First-principles data

## Ba2ReGeO6 (P-3m1, #164)
DFT (PBE) results
net moment: 0.3 μB/atom

## Fe3Co2Ni (P4/mmm)
vdW-DF results
net moment: 2.0 μB/atom